Calculated properties

Task: estimate the transition-state theory on r2SCAN+rVV10 (no better than guessing on published processes) result for the initial uptake of bis(ethylcyclopentadienyl)ruthenium with no inhibitor on Co(0001), with a full layer of H in fcc hollows versus methylated amorphous SiO2 (a model of SiOCH), with 2.8 Si-CH3 and 1.4 OH per nm² (precursor at 10 Pa) (remark: this method missed its lab check on sticking probabilities; first steps on ideal surfaces, not a film's selectivity; one patch of a glass that a learned potential made; the limits are for a further step that takes 1 s or no time; the slab may have a lower form; this approach missed its lab check on selectivity; uptake on H-covered Co may be too high; uptake on SiOCH may be too high).
Answer: lower-bound estimate of lg[R(H-covered Co)/R(SiOCH)], T = 150 °C 2.5 and upper bound of log₁₀(rA/rB) with A = H-covered Co and B = SiOCH at 150 °C 6.5